First-principles data

When a Mn atom occupying a Ti lattice site ($\mathrm{Mn_{Ti}}$) in RuTi in Pm$\bar{3}$m, cubic is calculated with r2SCAN, the Bader charge on Mn is 0.61 e, the atomic magnetic moment of manganese is 3.86 μ_B, the relaxation volume is -0.7 Å3, the closest Mn-Ru contact is 2.69 Å and the closest Mn-Ti contact is 3.01 Å.